InNbO4 in P2/c, monoclinic, (001) face, thickness t = 7.7 Å; GGA-PBEsol; surface energy γ: 1.3 J/m2